Crystal, System, Method, Remark, Result
monoclinic zirconium oxide, Zr-site Sc paired with Zr-site Y (Sc_Zr–Y_Zr), HSE, the host may rearrange around Sc_Zr–Y_Zr(0), transition level above valence band (0/-2) 1.28 eV; transition level below conduction band (0/-2) 3.92 eV
c-boron nitride, B-site C paired with B-site Si (C_B–Si_B), r²SCAN, -, "lowest energy found relative to the nearest pair (charge +2, 3.61 Å apart) -0.26 eV"